Compound; Case; Method; Remark; Result
wurtzite ZnO alloyed with Mg at 50% of the cation sites; (0001) layer, +1% biaxial strain, one quasi-random Zn₂₄Mg₂₄O₄₈ structure, lowest polarization-inversion path found with no constraint on the path, 48 formula units; r²SCAN+rVV10; not checked against measurements; polarization switching barrier 53.5 meV per formula unit
polar orthorhombic (Pca21) Hf0.5Zr0.5O2 with Ge on 6.25% of the cation sites; (111) film at 0% biaxial strain, one quasi-random Hf15Zr15Ge2O64 cell, lowest unconstrained path found for polarization reversal in 32 formula units; DFT (PBEsol); "not checked against measurements; the saddle is unconfirmed"; polarization switching barrier 18.5 meV per formula unit
polar o-Hf₀.₅Zr₀.₅O₂ with 6.25% of the cations replaced by Gd and 1.56% of the O sites left vacant as compensation; Hf₁₅Zr₁₅Gd₂O₆₃ SQS (one configuration), (111) film strained biaxially by -3%, collective polarization reversal, anions crossing the cation planes, Pbcm-mediated; r2SCAN meta-GGA; not checked against measurements; "polarization switching barrier 122.8 meV per formula unit; E_reversed − E_initial (dopants fixed in place) 12.0 meV per formula unit; Ps = ΔP/2 along the c axis 63.8 μC/cm2"
polar o-HfO₂ with 3.12% of the cations replaced by Mg and 1.56% of the O sites left vacant as compensation; (111) layer, -1% biaxial strain, one quasi-random Hf₃₁MgO₆₃ structure, lowest polarization-inversion path found with no constraint on the path, 32 formula units; r²SCAN+rVV10; not checked against measurements; polarization switching barrier 38.4 meV per formula unit